Simulation summary

RPBE on r2SCAN geometries predicts that one impact of a neutral 50 eV Ar atom on rearranged form of amorphous SiO2 with F (incident along the normal, aimed at a point 0.1 Å from the middle of the widest gap between the top atoms, on a line that passes 1.84 Å from F 0.5 Å below the top and 1.56 Å from O 1.2 Å below the top, slab at 0 K, at the moment of the greatest force on the projectile) (remark: not checked against measurements; one trajectory, not a mean; a learned potential made the glass) has a P.E. w.r.t. the resting slab and a non-interacting projectile of 21.00 eV.
transition-state theory on r2SCAN+rVV10 predicts that dichlorodimethylsilane adsorbed on bare (0001) face of ruthenium (1.01 nm² surface unit cell) has an Arrhenius parameter E$_{a}$ of molecular desorption at 250 °C of 0.81 eV, a log10 of the pre-exponential factor for molecular desorption in s⁻¹ at 250 °C of 16.3, a lg(k$_{des}$/s⁻¹), molecular desorption, T = 150 °C of 6.7, a lg(k$_{des}$/s⁻¹), molecular desorption, T = 250 °C of 8.5, a lg(k$_{des}$/s⁻¹), molecular desorption, T = 350 °C of 9.7 and a lg(k$_{des}$/s⁻¹), molecular desorption, T = 450 °C of 10.6.
r2SCAN+rVV10 gives the reaction Ta(NMe2)5 → Ta(NMe2)4* + NMe2* (dissociative adsorption) on bare amorphous InGaZnO4 (surface cell area 1.16 nm²) (remark: one patch of a glass that a learned potential made; other bonds change too) a d_Ta-O (new bond, final state) of 1.88 angstrom and a d_N-Ga (new bond, final state) of 1.89 angstrom.
r2SCAN+rVV10 predicts that polar orthorhombic (Pca21) ZrO2 with La on 12.5% of the cation sites and Ta on 12.5% of the cation sites (stress-free, one quasi-random Zr24La4Ta4O64 cell, single domain, axis 1 the long one and 3 along the polarization as counted from fluorite) (remark: not checked against measurements; the polar phase is strongly distorted; functionals disagree widely) has an effective thin-film piezoelectric constant d33,f, clamped in plane, along c of -24.62 pm/V.
r2SCAN+rVV10 gives a trivalent silicon defect bonded to three oxygen atoms near the SiO$_{2}$/Si(001) interface in model 2 (2.6 Å into the amorphous SiO2 from interface 1, total charge 0, reaction: Si-H + NH3 → Si-NH2 + H2) (remark: one path at one site in one model; not checked against measurements) a forward barrier height of 2.16 eV, a barrier height for the reverse reaction of 2.35 eV and an energy difference between final and initial states, E$_{f}$ − E$_{i}$ of -0.19 eV.
rev-vdW-DF2 on r2SCAN+rVV10 geometries gives the reaction Si-CH3 + HBr → Si-Br + CH4 of one molecule with one Si-CH3 bond in amorphous hydrogenated silicon carbonitride (a-SiCN:H) containing 39 at.% hydrogen (Si$_{36}$N$_{22}$C$_{28}$H$_{54}$ model) (one site picked for a low-lying product, d(Si–C) = 1.87 Å, attacked Si bound to 2 N + 2 C, leaving C to 3 H + 1 Si, ∠Si–C–X = 110°, 111°, 113°) (remark: not checked against measurements; the glass is a bond-switching model) an energy of the molecular precursor state relative to the gas-phase molecule plus the empty glass of 0.27 eV.
TASK on r2SCAN geometries predicts that GaAs:Se (F-43m, N_Se = 8.1×10²⁰ cm⁻³, 3.7% of As sites) (periodic neutral impurities, r2SCAN lattice of the undoped host, spin-orbit coupling neglected) (remark: not checked against measurements) has a L-valley energy relative to the conduction band minimum in the undoped host of 0.337 eV and a doping-induced change in the conduction valley offset E$_{L}$ − E$_{c}$ of 0.059 eV.
DFT-r2SCAN predicts that Si substituting for Te (SiTe) in paratellurite (TeO$_{2}$) has a QTAIM charge of the Si atom with the defect in the 0 charge state of 3.32 e and a QTAIM charge of the Si atom with the defect in the -2 charge state of 3.29 e.
PBE0-D3(BJ)//ωB97X-D3(BJ) gives the gas-phase dissociative ionization e⁻ + AlMe2(Me-amd) → AlMe(Me-amd)⁺ + CH3 + 2 e⁻ (Me-amd: N,N'-dimethylacetamidinato) (remark: not checked against measurements) a minimum energy thermochemically required for the reaction at 0 K of 8.48 eV.
r2SCAN+rVV10 gives polar o-Hf$_{0.5}$Zr$_{0.5}$O$_{2}$ with 3.12% of the cations replaced by Ba and 1.56% of the O sites left vacant as compensation ((111) layer strained biaxially by -1%, random alloy modelled by a single Zr$_{16}$Hf$_{15}$BaO$_{63}$ SQS, no domain walls, long axis as 1 and polarization direction as 3, fluorite taken as the nonpolar reference) (remark: not checked against measurements) a second-order elastic constant C44 of 92 GPa, a second-order elastic constant C55 of 93 GPa and a second-order elastic constant C66 of 125 GPa.
r2SCAN + Boltzmann transport with a constant mean free path predicts that L12 ZrPt$_{3}$ (DFT-r2SCAN optimised crystal structure) (remark: this method missed its lab check; the mean Hall coefficient's sign depends on the scattering that is assumed) has a 295 K ordinary Hall coeff. (low field, − for electrons, + for holes) of -31.3 ×10⁻¹⁰ m³/C.
PBEsol ΔSCF on r2SCAN+rVV10 geometries gives a Pt atom (bonded to 8 C) of intact adsorbed Pt(MeCp)Me3 on p(2×2)-O/Ir(111) (0.25 ML, fcc hollow) (at a coverage of 0.98/nm²) (remark: its lab check passed, but had no case like this; its calibration, in a metal, may not carry over; less sure for a transition metal in a compound) a BE(Pt 4f7/2) relative to the Fermi edge with single-line experimental calibration of 73.07 eV.
r2SCAN+rVV10 gives AlMe2Cl adsorbed on hydroxylated bixbyite Y2O3(111), with 3.1 bridging OH per nm² (molecular adsorption, coverage 0.52 nm⁻²) (remark: not checked against measurements) an E$_{ads}$ (vs. ½ [AlMe2Cl]2) of -2.66 eV.
RPBE on r2SCAN+rVV10 geometries gives one V atom on suspended monolayer 1H-MoS$_{2}$ where the two S atoms of one column are both exchanged for O (remark: the same calculation in r2SCAN+rVV10 missed its lab check; a lower state that displaces an atom of the sheet isn't counted) a binding energy at the most stable site, relative to the free atom (positive = bound) of 2.19 eV and a ΔE$_{min}$ (ref. adatom on pristine sheet) of -0.17 eV.
r2SCAN+rVV10 gives polar o-Hf$_{0.5}$Zr$_{0.5}$O$_{2}$ with 12.5% of the cations replaced by Y and 3.12% of the O sites left vacant as compensation ((001) film, +2% biaxial strain, one Hf$_{14}$Zr$_{14}$Y$_{4}$O$_{62}$ SQS) a Z*(Y), mean of 3.94 e, a Z*(Hf), mean of 5.15 e, a Z*(Zr), mean of 5.26 e and a Z*(O), mean of -2.60 e.
DFT-r2SCAN gives an O atom (bonded to 1 In, 2 Ga and 1 Zn; 3.28 Å from the defect) at an O vacancy (charge 0; the missing O was bonded to 3 Ga; nearest metals Ga at 1.6 Å, Ga at 1.8 Å, Ga at 2.4 Å, Zn at 2.7 Å and Ga at 3.5 Å) in amorphous In-Ga-Zn-O (In:Ga:Zn = 1:2:1) (remark: such values missed their lab check; a learned potential made the glass) a ¹⁷O NMR quadrupolar coupling parameter C_Q of 1.63 MHz and an electric-field-gradient (EFG) asymmetry η of 0.32.
RPBE//rev-vdW-DF2 gives the elementary step Al(CH$_{3}$)F* → Al(CH$_{3}$)* + F* at the Al/Rh-terminated (110) surface of RhAl a barrier height from the adsorbed reactant to the transition state of 0.70 eV.
r2SCAN+rVV10 predicts that the reaction Sb2(g) → Sb2* (adsorption of a growth species) on clean Si(001)-(2×1) surface (surface cell area 2.36 nm²) (remark: not checked against measurements) has an E$_{ad}$ (< 0 for a bound adsorbate) of -4.68 eV.
PBE0-D3(BJ) predicts that the gas-phase reaction TiH(NMe2)3 → Ti(NMe2)2 + HNMe2 (remark: not checked against measurements; the saddle lies below the separated products; the products need a change of spin) has a H$_{TS}$ − H$_{reactants}$ at 298 K, single step of 203.3 kJ/mol and a S$_{TS}$ − S$_{reactants}$ at 298 K and 1 bar, single step of 16 J/(mol K).
HSE06 on r2SCAN geometries predicts that Ni_i at the Ga-terminated core of the 30° Shockley partial in GaAs (gallium arsenide) (space group F$\bar{4}$3m, #216) (Burgers vector 1/6⟨112⟩, line along ⟨110⟩, glide plane (111), core structure: glide set, with its core atoms paired along the line, one defect per 16.0 Å of line) (remark: the same calculation in r2SCAN missed its lab check in Si) has a defect–dislocation binding energy for q = 0, positive for attraction of 0.55 eV and a defect–dislocation binding energy for q = +1, positive for attraction of 0.61 eV.
PBE0-D3(BJ)//ωB97X-D3(BJ) gives the gas-phase dissociative ionization e⁻ + n-C3F7OCH3 → CF3CF2CF2OCH2 + H⁺ + 2 e⁻ (parent molecule: heptafluoropropyl methyl ether) a minimum energy thermochemically required for the reaction at 0 K of 17.76 eV.
ωB97X-D3(BJ) predicts that the gas-phase oxidative addition CuCl + SiH2Cl2 → Cu(SiH2Cl)Cl2 has a ΔS$_{act}$ at 298 K and 1 bar (triplet PES, separated reactants as reference) of -128.5 J/(mol K) and a zero-point vibrational energy (ZPVE) contribution to the enthalpy of activation from the isolated reactants on the triplet surface of -0.4 kJ/mol.
r2SCAN with HSE06 band edges predicts that Mo substituting for Ga (MoGa) in monoclinic Ga$_{2}$O$_{3}$ (Wyckoff position 4i, 4-fold coordinated by O, average bond length 1.85 Å) (remark: less sure for a partly filled d or f shell; the host's gap may be too narrow) has a (+1/+2) double donor level above the valence band of 2.77 eV and a (+1/+2) double donor level below the conduction band of 1.43 eV.
PBEsol (partly with r2SCAN force constants) + T-matrix and Boltzmann transport gives Hf on Ga's site in zinc-blende GaP (space group F-43m) (charge +1, no free-carrier scattering, 1e20 defects/cm³) (remark: the same calculation in r2SCAN missed its lab check on dopants that give free carriers; the defect's scattering is probably a little low; from a small supercell, whose images affect the defect strongly) a phonon thermal conductivity at 200 K of 39.8 W/(m·K), a phonon thermal conductivity at 400 K of 22.7 W/(m·K) and a phonon thermal conductivity at 600 K of 16.4 W/(m·K).
ωB97M-V//r2SCAN+rVV10 gives Ti(OiPr)4 adsorbed on fluorinated monoclinic HfO2(-111), with 18.3 F per nm² (coverage 0.57 per nm², intact) (remark: not checked against measurements; the surface is metastable, as it has a lower form; a bond of the surface opens) an E$_{ads}$ (negative for stable adsorption) of -2.90 eV.
DFT-r2SCAN predicts that an O atom (bonded to 3 In and 1 Ga; 2.97 Å from the defect) at an O vacancy holding one H (charge +1; as H on metal; the missing O was bonded to 2 In and 1 Ga; nearest metals In at 2.1 Å, In at 2.1 Å, Ga at 2.8 Å, Zn at 3.7 Å and Ga at 3.9 Å) in amorphous In-Ga-Zn-O (In:Ga:Zn = 2:1:1) (remark: such values missed their lab check; a learned potential made the glass; includes a lasting rearrangement of the glass) has a ¹⁷O NMR quadrupolar coupling parameter C_Q of -3.38 MHz and an electric-field-gradient (EFG) asymmetry η of 0.28.
ωB97X-D3(BJ) predicts that the gas-phase silyl-transfer TS leading from the reactants AlH(CH$_{3}$)$_{2}$ and SiH$_{2}$Cl$_{2}$ to the products AlH(SiHCl$_{2}$)(CH$_{3}$) and CH$_{4}$ (on the singlet surface) has a length of the breaking Al–C bond of 2.10 angstrom, a MBO(Al–C) for the breaking bond of 0.68, a length of the breaking H–Si bond of 1.83 angstrom, a MBO(H–Si) for the breaking bond of 0.40, a r(Al–Si) for the bond being formed of 2.63 angstrom and a Mayer's bond order for the nascent aluminum-silicon bond of 0.39.
DD-PBE0 on HSE06 geometries predicts that a Cl–vacancy defect pair (ClC–VSi) in 4H-SiC (4H polytype, charge 0, spin 1/2, on the hexagonal site of C and the quasi-cubic site of Si, about C1 symmetry, nucleus: Si with 4 C at 1.84 to 1.90 Å, 1.84 Å from the atom with the most spin, the lower in isotropic coupling's size of 2 such) has a N↑ − N↓ in the atom's Voronoi cell of 0.013 electrons.
DFT-PBEsol predicts that the band of the Si-O stretch of O bonded to two Al and Si (one mode per cell) at the reacting site after the step O-H* + SiCl4 → O-SiCl3* + HCl on hydroxylated α-Al$_{2}$O$_{3}$(0001) slab bearing 15.3 bridging OH per square nanometer of surface (1.4 nm² supercell) (remark: not checked against measurements; the product may have lower forms; rough, from few k-points) has an IR intensity per cell summed over both in-plane directions of 16 km/mol.
ωB97X-D3(BJ) predicts that gaseous CuCl(SMe2)⁺ (doublet, cation of: chloro(dimethyl sulfide)copper) has an E$_{ZPE}$ of 2.159 eV.
harmonic transition-state theory on optB88-vdW//rev-vdW-DF2 predicts that the surface reaction between Al(CH$_{3}$)$_{3}$F* and MoF$_{5}$* giving Al(CH$_{3}$)$_{2}$F* and Mo(CH$_{3}$)F$_{5}$* on molybdenum (110) (remark: the same calculation in rev-vdW-DF2 missed its lab check on barriers; the barrier may be far too high, as the path may not begin at the reactant's lowest pose; only an estimate, as no saddle converged; a reactant or product has no intact minimum) has a log10 of the forward reaction rate per site in s⁻¹ at unit coverages and 200 °C of -6.8, a log10 of the forward reaction rate per site in s⁻¹ at unit coverages and 300 °C of -3.6 and a log10 of the forward reaction rate per site in s⁻¹ at unit coverages and 400 °C of -1.3.
CCSD(T)//ωB97X-D3(BJ) predicts that the reaction MoOBr$_{4}$(g) → MoOBr$_{3}$(g) + Br(g) (remark: not checked against measurements; some of this molecule's thresholds have a large triples correction) has an energy required to break the bond at T = 0 K of 1.32 eV.